Computed values

a shorted capacitor of polar (Pca21) HfO2 (001) between Zr-ended ZrB2(0001) electrodes, 8 cation planes thick, AlB2-type ZrB2 strained to fit the film, abrupt single-domain model, polarization counted from cubic fluorite, at the interface that the polarization points toward
functional: r2SCAN+rVV10
remark: not checked against measurements; the film reconstructed here
surface density of contacts between the film's O and the electrode's Zr: 22.9 per nm²
minimum distance between O in the film and Zr in the electrode: 2.16 Å
mean contact distance between the film's oxygen and the electrode's zirconium atoms: 2.37 Å
surface density of contacts between the film's Hf and the electrode's Zr: 28.0 per nm²
minimum distance between Hf in the film and Zr in the electrode: 3.08 Å
mean contact distance between the film's hafnium and the electrode's zirconium atoms: 3.49 Å

fifth transition state in the aqueous cleavage of the Si-O bond of SiF3-OAl(OH)2(H2O) (a cluster model of a silicate of Al) by HF, 3 further explicit waters, etchant at 1 mol/L, associative path; at this point: Si-O breaks
functional: B3LYP-D4/C-PCM
interatomic distance r(Si-O) for the bond to the departing group: 2.880 Å
unsigned wavenumber of the imaginary mode: 87 cm-1

clean TiN(100), Cl atom (in Cl3Si; bonded to Si; one of 2 alike) of the adsorbed product of the step Si2Cl6 → SiCl3* + SiCl3* (SiCl3 = trichlorosilyl), adsorbate coverage of 0.86 per nm²
functional: RPBE ΔSCF on r2SCAN+rVV10 geometries
remark: its lab check passed, but had no case like this; the product may have lower forms; a charge-transfer final state, so the main line may lie higher
Cl 2p3/2 BE (vs. E$_{F}$, one-point calibration to experiment): 199.82 eV

Co [P6$_{3}$/mmc, #194], under uniaxial tension along [2$\bar{1}$$\bar{1}$0], all other stress components relaxed
functional: r²SCAN
remark: the same calculation in PBEsol missed its lab check; the functionals may not fail in the same way; this functional wrongly puts hcp cobalt above fcc, which may make its peak early; the crystal gives way abruptly
tensile σ$_{ideal}$ (first true-stress peak): 3.34 GPa

CaTiO$_{3}$ perovskite, 2 Ca replaced by K and 2 Ti replaced by Nb, 8 formula units, one SQS, stress-free, space group Cc
functional: r2SCAN+rVV10
remark: not checked against measurements
fraction of O character at the top of the valence band: 0.96
normalized projection of the CBM onto Ti atoms: 0.76
normalized projection of the CBM onto Nb atoms: 0.18

second saddle point along the reaction path for Si–O bond rupture by H$_{3}$PO$_{4}$ in water-solvated Si(OH)$_{2}$F-OSiH$_{3}$ (cluster model for SiO$_{2}$), no further explicit waters, etchant at 1 mol/L, associative path; at this point: H transfer
functional: B3LYP-D4/C-PCM
interatomic distance r(Si-O) for the bond to the departing group: 1.803 Å
unsigned wavenumber of the imaginary mode: 409 cm-1

ordered Hf$_{0.5}$Zr$_{0.5}$O$_{2}$ [Pc, #7], La-W pair (La$_\text{Hf}$–W$_\text{Hf}$), polar orthorhombic phase, Hf and Zr in alternate (001) planes, charge -2, spin 3/2, about C1 symmetry, nucleus: Zr with 7 O at 2.05 to 2.31 Å, 3.46 Å from the atom with the most spin
functional: r2SCAN on HSE06 geometries
atomic spin population (Voronoi partitioning): 0.018 electrons

TaSi$_{2}$ [P6$_{2}$22, #180], H trapped at a vacancy of Si, H coordinated by 2 Ta and 2 Si, vacancy formation energy included, H referenced to H$_{2}$ gas and removed Si to elemental Si
functional: r²SCAN
remark: not checked against measurements
solution energy E$_{sol}$ excluding zero-point energy: 1.98 eV
solution energy E$_{sol}$ including zero-point energy: 2.02 eV

the reaction CH3CH2I* → C2H5* + I* on Rh(111) precovered with 1.9 (EtCp) per nm², 1.57 nm² cell
functional: r2SCAN+rVV10//rev-vdW-DF2
remark: the same calculation in rev-vdW-DF2 missed its lab check on clean surfaces' barriers; the slab's lower magnetic state isn't used
E$_{TS}$ − E$_{IS}$, with the adsorbed reactant as initial state: 0.39 eV
reverse E$_{a}$ relative to isolated adsorbed products: 1.77 eV

amorphous indium-gallium oxide (1:2 In:Ga), Ga atom (bonded to 5 O; 3.78 Å from the defect) at interstitial H (charge -1; as H on metal; nearest metals Ga at 1.6 Å, In at 2.5 Å, Ga at 2.7 Å, Ga at 2.8 Å and In at 3.5 Å)
functional: HSE06 on r2SCAN geometries
remark: such values missed their lab check; a learned potential made the glass; usually not the lowest form at this charge; includes a lasting rearrangement of the glass
nuclear quadrupole coupling constant C_Q of ⁷¹Ga: 13.2 MHz

hydroxylated anatase TiO$_{2}$ (001) facet with 4.7 singly coordinated OH groups per nm², Si atom (bonded to N and 3 C) of intact adsorbed trimethyl(pyrrolidino)silane, adsorbate coverage of 0.78 per nm²
functional: r2SCAN ΔSCF on r2SCAN+rVV10 geometries
remark: its lab check passed, but had no case like this; the real surface's full reconstruction is left out; at best metastable, as a reacted form is lower
Si 2p3/2 core ionization energy (relative to the vacuum level of the surface with no adsorbate, calibrated using one experimental peak): 105.89 eV

amorphous indium-gallium oxide (3:1 In:Ga), O atom (bonded to 3 In; 3.54 Å from the defect) at interstitial H (charge -1; as H on metal; nearest metals In at 2.0 Å, In at 2.1 Å, In at 2.1 Å, In at 2.4 Å and In at 4.0 Å)
functional: r²SCAN
remark: not checked against measurements; a learned potential made the glass; usually not the lowest form at this charge; without the cell's charged background, about 0.2 eV higher per unit of positive charge; with the core hole its sign may differ
initial-state contribution to the O 1s binding energy shift from the average over O atoms in the defect-free film: -0.51 eV
initial-state O 1s core-level binding energy shift relative to the same atom in the defect-free structure: -0.14 eV